DFT results

Crystal & Symmetry & Case & Method & Migration barrier for O by vacancies [eV] \\
\hline
rhombohedral CeAc$_{2}$O$_{4}$S & R$\bar{3}$m, #166 & ion: O, by: vacancy, directions: 1 & r2SCAN+U (on a learned potential's structures, which DFT didn't relax again where its forces were small, with any size correction from that potential's own relaxations) & 0.21 \\